Calculated properties

* a-AlDyO<sub>3</sub>/4H-SiC: dielectric-dependent PBE0 (remark: a learned potential made the glass; 4f levels left out) calculated insulator gap 6.302 eV
* a-In<sub>2</sub>Ti<sub>2</sub>O<sub>7</sub>/gallium nitride: dielectric-dependent PBE0 (remark: a learned potential made the glass) calculated insulator gap 4.403 eV
* amorphous Al0.8Si0.2O1.6 on 4H-SiC: dielectric-dependent PBE0 (remark: a learned potential made the glass) calculated insulator gap 7.533 eV
* a-Zr<sub>0.7</sub>Ti<sub>0.3</sub>O<sub>2</sub>/germanium: dielectric-dependent PBE0 (remark: a learned potential made the glass; this method failed its lab check) calculated insulator gap 4.976 eV
* a-Hf<sub>2</sub>La<sub>2</sub>O<sub>7</sub>/gallium nitride: dielectric-dependent PBE0 (remark: a learned potential made the glass) calculated insulator gap 5.766 eV
* a-Al<sub>0.8</sub>Ga<sub>0.2</sub>O<sub>1.29</sub>N<sub>0.14</sub>/gallium nitride: dielectric-dependent PBE0 (remark: a learned potential made the glass) calculated insulator gap 6.119 eV
* amorphous Mg0.9Sr0.1O0.73N0.18 on GaN: dielectric-dependent PBE0 (remark: a learned potential made the glass) calculated insulator gap 3.632 eV
* a-Ga<sub>0.6</sub>Si<sub>0.4</sub>O<sub>1.7</sub>/4H-SiC: dielectric-dependent PBE0 (remark: a learned potential made the glass) calculated insulator gap 6.387 eV
* a-Mg<sub>0.8</sub>Si<sub>0.2</sub>O<sub>1.2</sub>/ML molybdenum diselenide: dielectric-dependent PBE0 (remark: a learned potential made the glass; this method failed its lab check) calculated insulator gap 6.615 eV
* a-Si<sub>0.7</sub>Ca<sub>0.3</sub>O<sub>1.7</sub>/4H-SiC: dielectric-dependent PBE0 (remark: a learned potential made the glass) calculated insulator gap 8.223 eV
* a-Al<sub>0.6</sub>Er<sub>0.4</sub>O<sub>1.5</sub>/silicon: dielectric-dependent PBE0 (remark: a learned potential made the glass; this method failed its lab check; 4f levels left out) calculated insulator gap 6.542 eV
* a-Be<sub>0.9</sub>Ba<sub>0.1</sub>O/4H-SiC: dielectric-dependent PBE0 (remark: a learned potential made the glass) calculated insulator gap 7.431 eV
* a-Si<sub>0.7</sub>Hf<sub>0.3</sub>O<sub>1.71</sub>N<sub>0.19</sub>/AlGaAs<sub>2</sub>: dielectric-dependent PBE0 (remark: a learned potential made the glass; this method failed its lab check) calculated insulator gap 7.591 eV
* amorphous Ti0.6Si0.4O2 on AlGaAs2: dielectric-dependent PBE0 (remark: a learned potential made the glass; this method failed its lab check) calculated insulator gap 6.119 eV
* a-B<sub>0.6</sub>Y<sub>0.4</sub>O<sub>1.29</sub>N<sub>0.14</sub>/Si<sub>3</sub>Ge: dielectric-dependent PBE0 (remark: a learned potential made the glass; this method failed its lab check) calculated insulator gap 6.860 eV
* a-Ti<sub>2</sub>Y<sub>2</sub>O<sub>7</sub>/Ge<sub>7</sub>Sn: dielectric-dependent PBE0 (remark: a learned potential made the glass; this method failed its lab check) calculated insulator gap 5.221 eV
* amorphous SmYO3 on GaN: dielectric-dependent PBE0 (remark: a learned potential made the glass; 4f levels left out) calculated insulator gap 5.428 eV
* a-Y<sub>0.9</sub>La<sub>0.1</sub>O<sub>1.5</sub>/4H-SiC: dielectric-dependent PBE0 (remark: a learned potential made the glass) calculated insulator gap 5.563 eV
* a-Al<sub>0.8</sub>Sc<sub>0.2</sub>O<sub>1.5</sub>/gallium arsenide: dielectric-dependent PBE0 (remark: a learned potential made the glass; this method failed its lab check) calculated insulator gap 6.982 eV
* a-SiO<sub>1.71</sub>N<sub>0.19</sub>/gallium nitride: dielectric-dependent PBE0 (remark: a learned potential made the glass) calculated insulator gap 8.546 eV
* amorphous Ba0.5Si0.5O0.91N0.39 on GaN: dielectric-dependent PBE0 (remark: a learned potential made the glass) calculated insulator gap 4.736 eV
* a-BaTiO<sub>3</sub>/indium phosphide: dielectric-dependent PBE0 (remark: a learned potential made the glass; this method failed its lab check) calculated insulator gap 5.889 eV
* a-Hf<sub>2</sub>P<sub>2</sub>O<sub>9</sub>/4H-SiC: dielectric-dependent PBE0 (remark: a learned potential made the glass) calculated insulator gap 8.318 eV
* a-Hf<sub>0.5</sub>Y<sub>0.5</sub>O<sub>1.07</sub>N<sub>0.46</sub>/gallium nitride: dielectric-dependent PBE0 (remark: a learned potential made the glass) calculated insulator gap 4.178 eV